DFT results

Formula & Case & Theory & Remark & Result \\
\hline
wurtzite gallium nitride & H$_{i}$–Li$_{Ga}$ center, charge 0, spin 1/2, about Cs symmetry, nucleus: Ga with 4 N at 1.94 to 1.95 Å, 3.53 Å from the atom with the most spin & PBEsol on HSE06 geometries & - & quadrupole coupling eQVzz/h of ⁶⁹Ga -0.73 MHz; net spin on the atom (in its Voronoi cell) -0.001 electrons \\
monoclinic gallium oxide & V$_{Ga}$–Sn$_{Ga}$ center, charge -1, spin 1/2, on the Ga site with 4 O at a mean 1.84 Å and the Ga site with 4 O at a mean 1.84 Å, about Cs symmetry, nucleus: Ga with 4 O at 1.83 to 1.86 Å, 4.28 Å from the atom with the most spin & hybrid DFT (HSE06) & this charge is never the stable one & quadrupole coupling eQVzz/h of ⁶⁹Ga 15.5 MHz; field-gradient asymmetry η 0.84; net spin on the atom (in its Voronoi cell) 0.000 electrons \\